Computed values

| formula | symmetry | method | E_f [eV atom⁻¹] |
|---|---|---|---|
| Sm5Tb3N8 | R-3m | DFT-r2SCAN | -1.8 |
| Ba3AuZn3 | C2/m | DFT-r2SCAN | -0.3 |
| FrRb4I5 | R-3m | r²SCAN+rVV10 | -1.7 |
| K2ThSi3O9 | P63/m | DFT-r2SCAN | -3.1 |
| SrLaON | P4/mmm | DFT-r2SCAN | -2.2 |
| Hf2TaRu5Si2 | P4/mbm | DFT-r2SCAN | -0.8 |
| Cs2RbIrO6 | Fm-3m | DFT-r2SCAN | -1.1 |
| PdPtSn4 | P4/mmm | DFT-r2SCAN | -0.4 |